Calculations on LiZn (space group R-3m) (at 6 GPa) with GGA-PBEsol yield a volumetric change of -10.15 %.
Calculations on ZrWN2 (space group P4/mmm, #123) (at 1.5 GPa) with GGA-PBEsol yield a volumetric change of -0.461 %.